Calculated properties

Compound; Symmetry; Case; Theory; Result
TiSiC₂; P3m1, trigonal; -; LDA; effective mass of electrons 0.89 m₀
InAlSTe₂; -; 2D sheet; PW91; density of states N(E) averaged over approximately EF ± 0.2 eV 0.287 states/eV per atom
yttrium gallium nitride YGaN₂; R3̄m, rhombohedral; -; PBEsol; theoretical Eg 1.44 eV
ordered Si₀.₅Ge₀.₅; I4̄m2, tetragonal; -; PBEsol; volume per atom 16.6 Å³ per atom